crystal; case; functional; remark; shortest Zn-C bond distance [Å]; longest Zn–C bond [Å]; minimum Zn–Mo bond distance to the substrate [Å]; length of the longest bond from zinc to surface molybdenum [Å]; height h above the top non-H atom of the adsorbate-free slab [Å]
Mo(110) with half a monolayer of O adsorbed at three-fold hollows in a (2×1) pattern; Zn atom (bonded to 2 C, and to 3 Mo of the surface) of intact adsorbed ZnEt2, adsorbate coverage of 0.89 per nm²; r2SCAN+rVV10; at best metastable, as a reacted form is lower; 1.97; 2.06; 2.71; 2.91; 1.1